Simulation summary

* monoclinic Al1 Co8 Nb3 (C2/m): GGA-PBE mean interatomic distance between niobium and its 12 nearest neighbouring atoms 2.614 angstrom
* trigonal Al1 O3 Y1 (11-20) (P3m1), 9.9 Å thick film: HSE06@PBE calculated minimum direct band gap 4.426 eV
* Ti (P6/mmm), (10-10) surface, 10.6 Å film: GGA-PBE γ_surf 2.4 J m-2 [observed: Ti (P63/mmc): mean surface energy = 1.7 J/m²]
* orthorhombic Pd1 Si2 Ti1 (Pmn2_1): GGA-PBE N(E) within ~0.4 eV of EF 0.449 states/eV per atom
* orthorhombic S2 Zr1 (100) (Pca2_1), 9.6 Å thick film: GGA-PBEsol γ_surf 1.1 J m-2
* rhombohedral Al1 C1 Nb2 (R-3m), B dopant on a C site (BC), 1 of 7 replaced: PET-OMat-S (machine-learned potential) ΔE_sub 0.3 eV
* wurtzite AlAs: GGA-PBE cell parameter a 4.049 angstrom, cell length c 6.646 angstrom
* Ni2Si (Pnma), neutral Ni-on-Si antisite, 24-atom cell: optB88-vdW N(E) within ~0.4 eV of EF 0.563 states/eV per atom
* L12 Ni3Fe (111), 8.2 Å thick film: WC N(E) within ~0.2 eV of EF 0.856 states/eV per atom, spin polarization near the Fermi level -67.54 %, max. atomic spin moment ms 2.948 μ_B
* Au2 Ga2 In1, thin film exposing the (0001) face, film thickness ~13 Å, plane indexed on the ordered lattice: GGA-PBEsol (remark: doubtful) vacuum work function 4.2 eV
* monoclinic In2 Se1 Te1 (Cm), 2D form, layer count 2: LDA calculated energy band gap 0.8 eV
* TaC (F-43m): GGA-PBE N(E) within ~0.4 eV of EF 0.368 states/eV per atom
* monoclinic Ni3 Te2 (010) (P2_1/m), 3.7 Å thick film: GGA-PBEsol vacuum work function 4.7 eV
* B1 V1, thin film exposing the (110) face, around 8 Å in thickness: GGA-PBE vacuum work function 4.3 eV
* A15 Nb3Ga, W dopant on a Nb site (WNb), 1 of 24 replaced: optB88-vdW N(E) within ~0.4 eV of EF 1.244 states/eV per atom
* Zr, thin film exposing the (10-10) face, ca. 11 Å thick, outermost zirconium exchanged for titanium: GGA-PBEsol average nearest-neighbor distance 3.002 angstrom, height difference Δz between the highest and lowest atoms 8.563 angstrom, dNN between a substituted site and the rest of the film 2.899 angstrom
* β-Si3N4 (P63/m): GGA-PBE calculated energy band gap 4.3 eV [observed: Si3N4 (amorphous): band gap = 5.0 eV (stoichiometric)]
* zinc-blende InAs (F-43m), neutral In vacancy, 32-atom cell: GGA-PBE mean outward NN displacement Δr around the defect -0.296 angstrom, max. displacement of host atoms 0.296 angstrom
* Fe1 Te2, thin film exposing the (010) face, ca. 9 Å thick, outermost tellurium exchanged for sulfur: r²SCAN+rVV10 (remark: doubtful) N(E) within ~0.2 eV of EF 0.485 states/eV per atom, spin polarization near the Fermi level 4.45 %, max. atomic spin moment ms 2.405 μ_B
* orthorhombic Ge1 O4 Sn1 (100) (Cmmm), 12.9 Å thick film: GGA-PBE (remark: doubtful: it includes the strain energy of another functional's geometry) γ_surf 1.0 J m-2
* 2H-GaCuO2 (10-10), 10.5 Å thick film: GGA-PBE average nearest-neighbor distance 1.892 angstrom, separation of the film's two opposite outermost atomic planes 9.558 angstrom, minimum distance between any two atoms 1.864 angstrom
* triclinic B2 H2 In2 K1 O18 P4 Rb1 (P1): LAK (remark: doubtful) hole effective mass mh* harmonically averaged over directions 4.956 m₀
* rhombohedral Hg2 S4 Se1 Zn3 (R3m): PET-MAD-S 1.6 (machine-learned potential) frequency of the lowest Γ-point optical mode (negative values denote imaginary frequencies) 19.69 cm⁻¹
* rhombohedral C1 N1 Ti1 Zr1 (R3m), B dopant on a C site (BC), 1 of 7 replaced: GGA-PBEsol ΔE_sub 1.0 eV
* rocksalt GaAs (Fm-3m): GFN1-xTB (tight binding) bulk elastic modulus 70 GPa [observed: GaAs (F-43m): bulk modulus = 74.8 GPa (single crystal, 300 K, from single-crystal elastic constants)]
* orthorhombic Al1 As3 Ga2 (Cmc2_1): PET-MAD-S 1.6+D3(BJ) (machine-learned potential) bulk elastic modulus 70 GPa
* triclinic As2 S3 (P-1), 2D form, 1L nanosheet: PET-MAD-S 1.6+D3(BJ) (machine-learned potential) cleavage energy Ecl 0.3 J m-2
* Al3GaPSb3 (Amm2): GGA-PBEsol atomic volume 27 Å³ per atom
* LaPt2Si2 (I4/mmm), neutral C interstitial, 25-atom cell, from the pure elements: optB86b-vdW (remark: doubtful: it includes the strain energy of another functional's geometry) ΔEf 0.6 eV
* LaSH (P4/nmm), (100) surface, 8.1 Å film: r²SCAN separation of the film's two opposite outermost atomic planes 6.316 angstrom, minimum distance between any two atoms 2.372 angstrom
* orthorhombic Mo1 Te4 W1 (Pmn2_1), 2D form, layer count 4: PBE+D3(BJ) average nearest-neighbor distance 2.740 angstrom, height difference Δz between the highest and lowest atoms 24.48 angstrom, average interlayer distance d 6.777 angstrom
* O1 Zn1, N dopant on an O site (NO), N doping level: 25%: GGA-PBEsol cell parameter a 3.197 angstrom, cell length c 5.318 angstrom, mean dopant-site bond length (CN = 4) 1.958 angstrom, ΔV_atom/V_atom -0.776 %